DFT results

Task: estimate the DFT-HSE06 result for Mg on Al's site next to Si on Al's site in alpha-Al2O3 (R-3c) (charge -1, spin 1/2, about C1 symmetry, nucleus: Al with 6 O at 1.83 to 2.01 Å, 3.37 Å from the atom with the most spin) (remark: this charge is never the stable one; the isotropic part lacks core polarization).
Answer: a_iso(²⁷Al) 20.8 MHz and b(²⁷Al) = (A∥ − A_iso)/2 1.19 MHz

Q: What does DD-PBE0 on HSE06 geometries give for a beryllium atom occupying an aluminum lattice site next to a germanium atom occupying an aluminum lattice site (BeAl–GeAl) in 2H-aluminum nitride (charge +1, spin 1/2, about C1 symmetry, nucleus: Al with 4 N at 1.86 to 1.90 Å, 1.89 Å from the atom with the most spin) (remark: the isotropic part lacks core polarization)?
A: The a_iso(²⁷Al) is -27.3 MHz and the b(²⁷Al) = (A∥ − A_iso)/2 is 1.08 MHz.